{"compound": "MoSi2", "space_group": "I4/mmm", "system": "C11b crystal, stretched in the [001] direction, cell otherwise free to relax", "method": "r²SCAN", "distance between the Mo-Si neighbours that the load stretches most (at 0% tensile strain) [Å]": 2.621, "distance between the Mo-Si neighbours that the load stretches most (at 1% tensile strain) [Å]": 2.649, "distance between the Mo-Si neighbours that the load stretches most (at 2.5% tensile strain) [Å]": 2.691, "distance between the Mo-Si neighbours that the load stretches most (at 5% tensile strain) [Å]": 2.764, "distance between the Mo-Si neighbours that the load stretches most (at 7.5% tensile strain) [Å]": 2.841}